Calculated properties

Compound; Space group; Theory; Colour CIELAB (L*); Colour CIELAB (a*); Colour CIELAB (b*); Colour CIELAB (C*)
CaIrP; I41md; r2SCAN; 74; 1; -2; 2
orthorhombic RhPd3Zn4; Pmmm, no. 47; r2SCAN; 78; 2; 3; 4